Relaxed structures from a DFT study of these cases:
- a Ga vacancy with added 3 H near the interface of Al2SiO5 on GaN(0001)
- a Ga vacancy near the interface of Al2SiO5 on GaN(0001)

They can include metastable forms and reference structures, such as a clean host or a free molecule. Learned potentials proposed many of the starting structures, and made any amorphous part.

A periodic cell (Al30Ga74H7N75O76Si15, charge +4, net moment 2 μB), relaxed in r2SCAN:
277
Lattice="11.4785 0 0 -0.4415 11.47 0 0.5053 -0.5656 23.5528" pbc="T T T"
N 10.392 7.821 0.002
N 3.624 0.935 0.115
N 0.511 1.72 0.104
N 2.733 3.979 0.061
N 4.139 9.375 0.077
N 1.054 10.161 0.056
N 9.455 10.89 0.084
Ga 8.515 0.703 0.545
Ga 5.436 1.451 0.544
Ga 4.545 4.46 0.542
N 5.101 6.33 0.464
Ga 7.581 3.752 0.557
Ga 1.459 5.305 0.622
Ga 9.879 6.042 0.628
Ga 3.643 7.581 0.582
Ga 5.948 9.805 0.609
Ga 2.293 2.228 0.74
Ga 10.715 3.014 0.729
Ga 0.661 8.34 0.662
Ga 8.995 9.07 0.659
Ga 2.822 10.621 0.737
Ga -0.282 11.413 0.746
Ga 5.158 6.329 2.413
N 8.51 0.681 2.515
N 5.444 1.44 2.524
N 7.634 3.735 2.507
N 4.553 4.471 2.552
N 1.471 5.312 2.579
N 9.883 6.05 2.561
N 3.647 7.589 2.585
N 0.613 8.337 2.602
N 9.014 9.109 2.608
N 5.888 9.885 2.567
N 2.332 2.219 2.664
N 10.722 2.993 2.652
N 2.79 10.634 2.663
N -0.299 11.393 2.667
Ga 6.754 0.187 3.221
Ga 8.941 2.457 3.211
Ga 5.869 3.236 3.194
Ga 2.803 4.029 3.226
Ga 11.198 4.783 3.245
Ga 8.15 5.475 3.196
N 6.793 6.804 3.153
Ga 10.313 7.831 3.248
Ga 7.235 8.651 3.228
Ga 4.128 9.343 3.248
Ga 3.683 0.953 3.26
Ga 0.571 1.71 3.295
Ga 1.932 7.069 3.276
Ga 1.028 10.117 3.295
Ga 9.399 10.891 3.254
H 4.542 6.269 4.409
N 6.741 0.189 5.189
N 3.654 0.952 5.226
N 0.558 1.694 5.243
N 8.957 2.426 5.174
N 5.863 3.229 5.171
N 2.764 4.001 5.198
N 11.199 4.763 5.198
N 8.174 5.421 5.154
N 1.875 7.086 5.235
N 10.278 7.832 5.216
N 7.184 8.658 5.232
N 4.09 9.378 5.221
N 1 10.122 5.25
N 9.388 10.877 5.22
Ga 6.753 6.759 5.277
N 4.855 6.292 5.376
Ga 8.503 0.665 5.849
Ga 5.421 1.45 5.834
Ga 2.318 2.224 5.845
Ga 10.712 2.983 5.814
Ga 7.64 3.7 5.799
Ga 4.522 4.455 5.835
Ga 1.466 5.292 5.845
Ga 9.867 6.033 5.813
Ga 11.584 -0.086 5.875
Ga 3.595 7.651 5.912
Ga 0.549 8.349 5.887
Ga 8.935 9.093 5.864
Ga 5.848 9.884 5.862
Ga 2.76 10.645 5.875
N 6.847 6.407 7.387
N 8.488 0.65 7.837
N 5.38 1.463 7.811
N 2.293 2.233 7.826
N 10.714 2.984 7.787
N 7.637 3.627 7.772
N 4.492 4.416 7.784
N 1.461 5.31 7.816
N 9.898 6.038 7.779
N 3.529 7.712 7.844
N 8.914 9.087 7.844
N 5.781 9.967 7.836
N 11.56 -0.087 7.858
N 0.542 8.368 7.869
N 2.714 10.658 7.864
H 4.775 5.344 8.091
H 4.31 7.136 8.167
N 6.247 7.119 8.242
Ga 8.195 5.371 8.297
Ga 0.526 1.7 8.44
Ga 8.984 2.416 8.418
Ga 5.855 3.219 8.404
Ga 11.193 4.754 8.412
Ga 6.702 0.232 8.475
Ga 3.612 0.962 8.451
Ga 2.723 4.01 8.45
Ga 1.846 7.083 8.503
Ga 10.259 7.83 8.457
Ga 7.138 8.822 8.528
Ga 4.05 9.435 8.532
Ga 0.965 10.149 8.542
Ga 9.369 10.866 8.501
N 8.039 5.543 10.228
N 3.588 0.958 10.428
N 0.478 1.713 10.422
N 8.945 2.493 10.398
N 5.787 3.276 10.353
N 2.714 4.033 10.412
N 11.155 4.781 10.384
N 10.295 7.829 10.42
N 7.139 8.665 10.449
N 6.669 0.193 10.492
N 1.916 7.088 10.467
N 4.05 9.343 10.502
N 9.302 10.878 10.493
N 0.933 10.183 10.593
Ga 7.577 3.772 10.827
O 4.908 6.281 10.763
Ga 6.734 6.83 10.799
Ga 9.797 6.052 10.9
Ga 8.445 0.731 11.035
Ga 5.334 1.484 10.991
Ga 2.241 2.233 10.957
Ga 10.691 3.027 11.04
Ga 1.421 5.321 11.029
Ga 4.462 4.474 11.076
Ga 0.567 8.344 11.092
Ga 8.922 9.058 11.14
Ga 5.793 9.867 11.134
Ga 11.458 -0.022 11.15
Ga 3.61 7.615 11.231
Ga 2.743 10.657 11.17
H 9.008 8.745 12.627
O 7.424 3.813 12.698
O 6.939 6.629 12.689
O 2.146 2.126 12.838
O 9.66 5.656 12.751
O 8.227 1.105 12.898
O 5.348 1.778 12.871
O 4.073 4.175 12.896
O 1.202 5.573 12.921
O 1.021 8.194 12.934
O 3.222 10.688 12.934
O 10.97 0.503 13.002
O 11.066 3.241 12.961
O 5.755 9.371 12.977
O 3.774 7.314 13.142
Al 6.981 2.256 13.431
Al 7.975 5.348 13.38
Al 11.133 4.939 13.478
Al 0.538 1.856 13.637
Al 3.777 2.245 13.656
Al 5.661 7.297 13.768
Al 2.14 6.807 13.909
Al 9.429 0.371 14.017
O 8.126 10.257 14.112
Si 0.425 8.858 14.334
Si 6.53 9.847 14.32
O 1.052 10.369 14.328
Si 4.228 4.789 14.415
Si 2.654 10.868 14.419
O 10.335 8.655 14.521
O 5.469 5.757 14.634
O 3.262 0.99 14.814
O 6.883 8.298 14.858
O 8.357 5.043 15.021
O 7.117 2.379 15.103
O 4.141 3.293 15.118
O 2.899 5.53 15.061
Al 8.722 8.851 15.078
O 11.069 5.244 15.241
O 1.092 7.624 15.262
O 0.516 1.725 15.354
O 5.887 10.85 15.352
O 9.509 0.702 15.679
O 3.232 10.054 15.687
Si 9.599 4.846 15.963
Al 0.82 0.502 16.539
Si 6.494 2.429 16.535
O 9.877 3.331 16.535
Al 3.377 2.243 16.601
Al 11.532 6.726 16.618
O 5.143 1.511 16.747
O 1.806 3.416 16.666
O 0.166 10.275 16.691
O 8.811 9.058 16.754
Al 2.755 4.958 16.91
Al 6.12 -0.122 17.007
O 9.699 6.155 16.971
Al 9.33 1.461 17.2
Al 11.643 3.07 17.153
O 2.484 0.699 17.256
O 6.556 3.828 17.253
Al 2.871 10.554 17.324
O 1.486 6.082 17.446
O 3.891 6.571 17.447
O 7.413 1.293 17.498
O 6.808 6.785 17.54
O 3.876 3.741 17.725
O 11.211 1.33 17.815
O 11.236 7.94 17.856
Si 0.363 9.389 18.021
O 6.69 10.059 17.962
O 2.05 9.109 18.079
Si 8.266 9.641 18.117
Al 8.433 6.624 18.224
Si 5.347 6.86 18.181
O 4.392 10.794 18.175
Al 2.447 7.324 18.363
O 9.355 -0.347 18.501
Al 5.397 3.931 18.549
O 11.222 3.982 18.631
O 9.065 2.429 18.95
O 5.007 8.179 19.032
O 8.374 8.297 19.128
O 8.76 5.15 19.175
Al 5.445 9.858 19.248
Al 10.831 0.202 19.296
Si 9.783 3.931 19.337
O 5.376 5.564 19.253
O 11.384 10.283 19.26
Al 7.45 1.704 19.45
O 6.074 2.77 19.667
O 2.346 7.045 20.034
O 6.988 0.12 20.172
O 10.701 1.008 20.916
O 10.182 3.693 20.992
Al 5.637 5.921 20.951
Al 8.265 8.125 21.049
O 2.986 4.76 21.128
O 9.709 7.184 21.142
O 5.692 9.603 21.053
O 7.758 2.237 21.234
O 8.266 9.89 21.249
O 1.437 2.727 21.342
O 6.995 6.917 21.316
O 3.018 9.397 21.281
O 1.662 -0.282 21.357
O 0.59 5.921 21.417
Si 2.632 6.295 21.43
O 0.463 8.581 21.416
O 4.574 2.186 21.494
Si 6.109 2.823 21.543
Si 6.894 10.681 21.519
O 6.037 4.426 21.635
O 4.293 6.896 21.565
Al 9.467 2.142 21.653
Al 0.358 4.172 21.651
Al 0.843 1.12 21.807
Al 3.172 3.178 21.764
Si 11.131 7.242 21.812
Al 4.439 8.645 21.816
Si 1.56 9.706 21.837
H 8.853 4.814 22.45
H 4.079 0.401 22.647
H 9.951 10.273 22.616
N 7.248 -0.383 23.245
Ga 7.262 6.347 23.265
N 2.421 6.516 23.313
N 6.359 2.627 23.409
N 8.634 4.964 23.439
N 9.495 1.944 23.488
N 11.676 4.178 23.528
N 7.821 8.113 23.514

A periodic cell (Al30Ga74H7N75O76Si15, charge +2), relaxed in r2SCAN:
277
Lattice="11.4785 0 0 -0.4415 11.47 0 0.5053 -0.5656 23.5528" pbc="T T T"
N 8.134 5.518 0.029
N 3.626 0.922 0.058
N 0.505 1.66 0.083
N 2.72 3.944 0.078
N 10.327 7.826 0.058
N 1.039 10.123 0.059
N 9.428 10.865 0.086
Ga 8.504 0.706 0.533
Ga 5.429 1.462 0.522
N 4.987 6.278 0.457
Ga 3.596 7.582 0.518
Ga 7.607 3.725 0.592
Ga 4.522 4.411 0.566
Ga 1.455 5.284 0.646
Ga 9.919 5.995 0.638
Ga 6.823 6.84 0.565
Ga 5.914 9.821 0.598
Ga 2.278 2.18 0.725
Ga 10.742 2.993 0.704
Ga 0.611 8.327 0.689
Ga 8.982 9.073 0.727
Ga 2.843 10.575 0.651
Ga -0.289 11.372 0.745
Ga 4.98 6.287 2.444
N 8.505 0.682 2.504
N 5.438 1.431 2.499
N 7.628 3.74 2.545
N 2.322 2.187 2.643
N 10.725 2.975 2.632
N 4.528 4.42 2.573
N 1.462 5.289 2.59
N 9.862 6.026 2.587
N 6.829 6.819 2.577
N 3.59 7.612 2.558
N 0.584 8.328 2.614
N 8.979 9.094 2.644
N 5.889 9.862 2.552
N 2.789 10.622 2.595
N -0.31 11.37 2.659
Ga 6.751 0.175 3.203
Ga 3.68 0.93 3.239
Ga 8.942 2.461 3.212
Ga 5.869 3.21 3.219
Ga 2.776 3.99 3.246
Ga 8.083 5.518 3.235
Ga 4.114 9.347 3.224
Ga 0.564 1.69 3.288
Ga 11.183 4.762 3.252
Ga 1.9 7.053 3.273
Ga 10.3 7.81 3.26
Ga 7.198 8.583 3.252
Ga 1.035 10.106 3.278
Ga 9.385 10.889 3.25
H 5.009 6.268 4.431
N 6.751 0.167 5.162
N 3.661 0.932 5.197
N 0.563 1.687 5.226
N 8.95 2.454 5.169
N 5.867 3.212 5.162
N 2.758 3.987 5.186
N 11.181 4.753 5.193
N 8.08 5.52 5.192
N 1.882 7.053 5.21
N 10.294 7.822 5.207
N 7.192 8.585 5.2
N 4.103 9.356 5.179
N 1.016 10.109 5.226
N 9.391 10.888 5.194
N 4.977 6.281 5.442
Ga 8.506 0.678 5.834
Ga 5.428 1.436 5.833
Ga 10.715 2.971 5.82
Ga 7.62 3.726 5.811
Ga 9.863 6.028 5.815
Ga 8.964 9.103 5.831
Ga 5.862 9.858 5.831
Ga 11.599 -0.095 5.86
Ga 2.331 2.207 5.855
Ga 4.517 4.429 5.906
Ga 1.465 5.266 5.851
Ga 6.785 6.808 5.884
Ga 3.617 7.605 5.854
Ga 0.575 8.331 5.877
Ga 2.78 10.624 5.864
N 11.588 -0.099 7.823
N 8.508 0.665 7.798
N 5.419 1.399 7.789
N 2.291 2.185 7.819
N 10.715 2.973 7.776
N 7.623 3.709 7.769
N 4.492 4.352 7.763
N 1.475 5.275 7.804
N 9.923 6.025 7.758
N 6.969 6.851 7.806
N 3.548 7.674 7.758
N 0.586 8.341 7.84
N 9.004 9.122 7.782
N 5.857 9.849 7.788
N 2.758 10.623 7.836
H 4.366 7.122 8.127
Ga 8.179 5.472 8.348
Ga 6.736 0.158 8.42
Ga 3.641 0.934 8.426
Ga 0.532 1.684 8.423
Ga 8.959 2.452 8.394
Ga 5.816 3.22 8.385
Ga 2.797 3.991 8.42
Ga 11.209 4.743 8.403
Ga 10.296 7.82 8.411
Ga 7.243 8.659 8.425
H 5.395 5.741 8.517
Ga 1.905 7.046 8.469
Ga 4.098 9.355 8.475
Ga 0.993 10.128 8.496
Ga 9.392 10.876 8.469
N 5.86 6.628 8.773
N 8.1 5.492 10.283
N 6.701 0.176 10.394
N 3.606 0.904 10.415
N 0.477 1.682 10.396
N 8.957 2.468 10.368
N 5.795 3.229 10.357
N 2.716 3.977 10.396
N 11.186 4.761 10.372
N 1.941 7.059 10.442
N 10.3 7.8 10.361
N 7.177 8.596 10.365
N 4.089 9.284 10.429
N 0.935 10.15 10.52
N 9.314 10.854 10.455
Ga 6.62 6.736 10.607
Ga 7.587 3.742 10.811
Ga 2.247 2.186 10.918
Ga 9.824 6.031 10.891
Ga 8.454 0.706 10.989
Ga 5.364 1.431 10.959
Ga 10.699 3.009 11.01
Ga 1.455 5.285 11.007
Ga 0.565 8.311 11.004
Ga 5.856 9.841 11.004
Ga 11.469 -0.056 11.111
Ga 4.445 4.384 11.105
O 4.822 6.188 11.076
Ga 8.916 9.013 11.079
Ga 2.764 10.578 11.081
Ga 3.615 7.605 11.259
H 9.071 8.774 12.581
O 7.452 3.776 12.688
O 9.714 5.654 12.748
O 6.931 6.583 12.682
O 2.131 2.074 12.787
O 0.875 8.05 12.837
O 5.751 9.844 12.834
O 3.038 10.243 12.839
O 8.232 1.096 12.857
O 5.351 1.696 12.858
O 11.062 3.226 12.935
O 4.039 4.029 12.931
O 1.27 5.489 12.925
O 10.981 0.486 12.97
O 3.787 7.317 13.233
Al 8.015 5.332 13.315
Al 6.976 2.227 13.402
Al 11.167 4.916 13.471
Al 0.54 1.844 13.595
Al 3.742 2.078 13.647
Al 5.633 7.08 13.794
Al 2.173 6.736 13.916
Al 9.436 0.359 13.964
O 8.112 10.265 14.068
Si 0.311 8.699 14.224
Si 6.47 9.951 14.231
O 0.894 10.204 14.277
Si 2.537 10.613 14.305
Si 4.176 4.631 14.438
O 3.219 0.707 14.602
O 10.249 8.436 14.573
O 5.444 5.565 14.671
O 6.722 8.338 14.689
O 8.367 5.082 14.988
Al 8.613 8.811 14.971
O 7.097 2.411 15.074
O 4.018 3.136 15.142
O 2.9 5.46 15.097
O 11.073 5.258 15.241
O 1.087 7.559 15.177
O 0.613 1.849 15.312
O 5.9 10.883 15.382
O 9.578 0.788 15.597
O 3.129 9.872 15.617
Si 9.59 4.892 15.956
Al 0.992 0.722 16.544
Si 6.587 2.493 16.546
O 9.894 3.391 16.559
Al 11.51 6.79 16.55
O 8.627 9.279 16.582
O 5.219 1.612 16.829
Al 3.476 2.414 16.789
O 1.839 3.496 16.846
O 0.628 10.488 16.786
Al 6.103 -0.061 17.012
Al 2.759 5.062 16.953
O 9.683 6.2 16.968
O 2.645 0.883 17.231
Al 9.39 1.452 17.156
Al 11.641 3.204 17.215
O 6.656 3.913 17.233
Al 2.739 10.564 17.181
O 1.468 6.194 17.424
O 7.509 1.386 17.491
O 3.895 6.592 17.492
O 6.778 6.853 17.637
O 11.179 8.13 17.631
O 11.284 1.418 17.8
O 3.983 3.893 17.75
Si 0.429 9.465 18.029
O 4.3 10.786 18.044
Si 8.249 9.711 18.052
O 6.649 10.171 18.071
O 2.078 9.112 18.186
Al 8.465 6.731 18.272
Si 5.321 6.895 18.277
O 9.393 -0.252 18.37
Al 2.459 7.363 18.396
Al 5.529 4.045 18.55
O 11.262 4.138 18.659
O 9.181 2.516 18.974
O 8.505 8.394 18.964
O 4.844 8.199 19.114
O 8.802 5.244 19.237
Al 5.284 9.871 19.173
O 11.348 10.325 19.244
Al 10.825 0.263 19.259
Si 9.842 4.032 19.394
O 5.387 5.618 19.361
Al 7.582 1.859 19.465
O 6.188 2.889 19.662
O 2.23 6.937 20.011
O 7.246 0.348 20.26
O 10.719 0.975 20.921
O 10.32 3.727 21.004
O 5.429 9.99 20.971
Al 5.65 5.995 21.088
O 1.792 -0.37 21.344
O 7.879 2.476 21.255
O 1.479 2.559 21.31
O 2.424 4.704 21.299
O 9.461 7.229 21.295
O 6.398 7.542 21.262
O 8.103 9.837 21.322
O 4.655 2.491 21.443
O 0.302 8.624 21.442
O 2.984 9.062 21.362
Si 6.245 2.993 21.545
O 0.415 6.022 21.451
Si 2.441 6.336 21.485
Si 6.825 10.783 21.492
Al 0.556 4.208 21.594
O 6.383 4.593 21.64
O 4.116 6.686 21.596
Al 8.013 8.124 21.634
Al 4.633 8.482 21.646
Al 9.56 2.207 21.661
Al 0.88 0.994 21.782
Al 3.117 3.163 21.788
Si 1.566 9.592 21.839
Si 10.946 7.291 21.857
H 4.077 0.366 22.59
H 8.632 4.966 22.56
H 9.933 10.231 22.619
N 7.224 -0.371 23.262
N 6.38 2.652 23.402
N 2.33 6.518 23.365
N 9.513 1.933 23.493
N 11.718 4.152 23.502
N 7.796 8.042 23.543
N 4.677 8.77 23.526

A periodic cell (Al30Ga74H7N75O76Si15, charge +5, net moment 1 μB), relaxed in r2SCAN:
277
Lattice="11.4785 0 0 -0.4415 11.47 0 0.5053 -0.5656 23.5528" pbc="T T T"
N 10.385 7.823 -0.002
N 3.618 0.939 0.113
N 0.503 1.725 0.104
N 2.724 3.982 0.062
N 4.124 9.383 0.079
N 1.041 10.165 0.055
N 9.445 10.89 0.083
N 7.272 8.624 0.208
Ga 8.509 0.704 0.546
Ga 5.432 1.455 0.533
Ga 4.535 4.46 0.538
N 5.084 6.325 0.457
Ga 7.577 3.756 0.556
Ga 1.453 5.311 0.618
Ga 9.871 6.046 0.625
Ga 3.637 7.586 0.575
Ga 5.917 9.821 0.635
Ga 2.286 2.232 0.735
Ga 10.709 3.019 0.728
Ga 0.656 8.343 0.657
Ga 8.999 9.075 0.663
Ga 2.807 10.627 0.734
Ga -0.291 11.418 0.743
Ga 5.142 6.334 2.399
N 8.505 0.689 2.52
N 5.438 1.452 2.521
N 7.629 3.743 2.514
N 4.547 4.48 2.558
N 1.465 5.318 2.58
N 9.877 6.058 2.565
N 3.645 7.597 2.589
N 0.613 8.342 2.6
N 9.037 9.127 2.622
N 5.862 9.915 2.595
N 2.328 2.227 2.663
N 10.717 3.001 2.654
N 2.78 10.642 2.662
N -0.301 11.404 2.667
N 6.785 6.812 3.136
Ga 7.237 8.671 3.145
Ga 6.747 0.207 3.225
Ga 8.938 2.463 3.206
Ga 5.861 3.243 3.188
Ga 2.795 4.035 3.219
Ga 11.194 4.789 3.241
Ga 8.15 5.477 3.188
Ga 10.318 7.838 3.248
Ga 4.114 9.353 3.249
Ga 3.677 0.959 3.252
Ga 0.568 1.719 3.29
Ga 1.93 7.075 3.27
Ga 1.021 10.124 3.289
Ga 9.401 10.907 3.255
H 4.569 6.258 4.442
N 6.738 0.202 5.197
N 3.649 0.957 5.224
N 0.554 1.704 5.242
N 8.949 2.443 5.177
N 5.857 3.234 5.172
N 2.757 4.009 5.197
N 11.186 4.773 5.2
N 8.144 5.453 5.179
Ga 6.745 6.802 5.151
N 1.875 7.088 5.235
N 10.279 7.837 5.22
N 7.189 8.674 5.208
N 4.085 9.38 5.228
N 0.997 10.127 5.249
N 9.388 10.894 5.224
N 4.88 6.296 5.413
Ga 8.5 0.678 5.844
Ga 5.413 1.454 5.828
Ga 2.313 2.227 5.838
Ga 10.708 2.99 5.809
Ga 7.63 3.712 5.789
Ga 4.512 4.448 5.831
Ga 1.458 5.297 5.84
Ga 9.86 6.043 5.808
Ga 8.939 9.107 5.834
Ga 5.849 9.889 5.829
Ga 11.587 -0.077 5.868
Ga 3.591 7.654 5.907
Ga 0.55 8.355 5.883
Ga 2.755 10.65 5.871
N 6.885 6.532 7.522
N 8.483 0.653 7.837
N 5.373 1.461 7.808
N 2.288 2.228 7.823
N 10.705 2.99 7.787
N 7.619 3.648 7.771
N 4.482 4.403 7.784
N 1.458 5.311 7.815
N 9.894 6.049 7.782
N 3.509 7.71 7.842
N 8.93 9.1 7.832
N 5.783 9.947 7.822
N 11.569 -0.081 7.854
N 0.536 8.374 7.869
N 2.718 10.652 7.862
H 4.721 5.33 8.117
H 4.225 7.087 8.198
N 6.184 7.046 8.314
Ga 0.524 1.705 8.44
Ga 8.977 2.417 8.418
Ga 5.843 3.21 8.418
Ga 11.198 4.753 8.415
Ga 8.258 5.322 8.358
Ga 6.692 0.242 8.468
Ga 3.605 0.958 8.452
Ga 2.709 3.999 8.452
Ga 1.825 7.084 8.507
Ga 10.267 7.836 8.467
Ga 7.195 8.962 8.549
Ga 4.043 9.426 8.534
Ga 0.968 10.152 8.544
Ga 9.39 10.89 8.498
N 8.046 5.533 10.257
N 3.589 0.95 10.425
N 0.477 1.708 10.418
N 8.944 2.489 10.395
N 5.787 3.268 10.36
N 2.715 4.026 10.411
N 11.156 4.779 10.384
N 10.3 7.826 10.43
N 7.133 8.636 10.413
N 6.671 0.185 10.478
N 1.921 7.081 10.466
N 4.049 9.333 10.495
N 9.299 10.866 10.492
N 0.933 10.179 10.591
Ga 7.575 3.754 10.848
O 4.912 6.272 10.751
Ga 6.738 6.811 10.841
Ga 9.811 6.05 10.925
Ga 8.445 0.726 11.037
Ga 5.332 1.473 10.997
Ga 2.241 2.225 10.959
Ga 10.694 3.021 11.043
Ga 1.426 5.314 11.033
Ga 4.459 4.463 11.087
Ga 0.579 8.341 11.098
Ga 8.926 9.048 11.137
Ga 5.783 9.868 11.126
Ga 11.46 -0.026 11.155
Ga 3.613 7.61 11.242
Ga 2.742 10.651 11.171
H 8.904 8.684 12.614
O 7.422 3.802 12.709
O 6.936 6.614 12.708
O 2.152 2.114 12.833
O 9.666 5.645 12.764
O 8.227 1.103 12.893
O 5.35 1.768 12.871
O 4.075 4.17 12.9
O 1.212 5.562 12.92
O 1.046 8.18 12.93
O 5.773 9.402 12.945
O 3.234 10.657 12.927
O 10.971 0.497 12.993
O 11.073 3.23 12.953
O 3.792 7.303 13.149
Al 6.979 2.243 13.442
Al 7.981 5.329 13.396
Al 11.146 4.923 13.482
Al 0.546 1.843 13.635
Al 3.776 2.222 13.664
Al 5.658 7.269 13.8
Al 2.146 6.796 13.916
Al 9.434 0.373 14.016
O 8.129 10.261 14.094
Si 0.432 8.85 14.322
Si 6.529 9.859 14.301
O 1.059 10.356 14.311
Si 4.225 4.771 14.425
Si 2.663 10.845 14.412
O 10.336 8.656 14.463
O 5.474 5.729 14.653
O 3.273 0.96 14.804
O 6.869 8.304 14.837
O 8.368 5.022 15.031
Al 8.729 8.848 15.035
O 7.121 2.38 15.109
O 4.128 3.276 15.121
O 2.901 5.523 15.067
O 11.086 5.222 15.239
O 0.536 1.715 15.344
O 1.084 7.615 15.257
O 5.889 10.86 15.335
O 9.512 0.707 15.674
O 3.236 10.03 15.681
Si 9.62 4.828 15.959
Al 0.837 0.508 16.541
Si 6.505 2.431 16.545
O 9.895 3.322 16.548
Al 3.388 2.248 16.627
Al 11.54 6.727 16.623
O 1.812 3.411 16.694
O 8.821 9.057 16.707
O 0.181 10.28 16.683
O 5.152 1.515 16.752
Al 2.761 4.959 16.925
Al 6.129 -0.118 16.996
O 9.715 6.146 16.955
Al 9.341 1.472 17.194
Al 11.655 3.078 17.196
O 2.501 0.698 17.257
O 6.571 3.83 17.261
Al 2.882 10.547 17.317
O 7.425 1.292 17.498
O 1.488 6.082 17.451
O 3.892 6.568 17.454
O 6.803 6.777 17.5
O 3.892 3.749 17.731
O 11.223 1.334 17.819
O 11.236 7.948 17.848
O 6.701 10.056 17.94
Si 0.373 9.394 18.014
O 2.058 9.107 18.076
Si 8.279 9.645 18.067
Al 8.425 6.598 18.168
Si 5.354 6.855 18.172
O 4.405 10.792 18.165
Al 2.448 7.325 18.368
O 9.376 -0.364 18.484
Al 5.414 3.935 18.559
O 11.221 3.998 18.656
O 9.072 2.43 18.954
O 5.037 8.175 19.027
O 8.389 8.28 19.063
O 8.748 5.152 19.16
Al 5.458 9.855 19.234
Al 10.84 0.201 19.294
Si 9.775 3.936 19.347
O 5.405 5.573 19.257
O 11.398 10.286 19.255
Al 7.462 1.701 19.456
O 6.079 2.76 19.668
O 2.349 7.05 20.038
O 7.057 0.105 20.172
O 10.694 1.007 20.916
Al 8.293 8.089 20.905
O 10.169 3.701 21.001
Al 5.658 5.943 20.959
O 5.662 9.63 21.044
O 3 4.765 21.125
O 9.714 7.157 21.129
O 7.758 2.245 21.24
O 1.431 2.735 21.343
O 7.003 6.965 21.348
O 3.001 9.391 21.281
O 8.247 9.806 21.284
O 1.656 -0.276 21.359
O 0.596 5.922 21.419
Si 2.639 6.298 21.43
O 0.444 8.588 21.413
O 4.579 2.205 21.498
Si 6.116 2.836 21.541
Si 6.901 10.654 21.523
O 6.071 4.441 21.624
O 4.299 6.904 21.566
Al 9.463 2.143 21.657
Al 0.349 4.176 21.651
Al 0.838 1.126 21.806
Al 3.168 3.183 21.762
Si 11.132 7.239 21.809
Al 4.429 8.655 21.815
Si 1.546 9.71 21.834
H 8.84 4.815 22.454
H 4.07 0.403 22.645
H 9.944 10.27 22.615
N 7.248 -0.39 23.245
Ga 7.26 6.354 23.291
N 2.417 6.52 23.312
N 6.355 2.634 23.411
N 8.628 4.966 23.445
N 9.489 1.945 23.493
N 11.669 4.183 23.531
